GeInSbSe (space group P3m1) was studied in LDA (remark: doubtful: it relaxed to a cell whose proportions differ from the given one's by over 8%), where its enthalpy of formation equals -0.17 eV atom⁻¹.
Within BEEF-vdW, NiCo₃AgNb (space group R3m) is found to have a magnetic moment per atom of 0.51 Bohr magnetons per atom.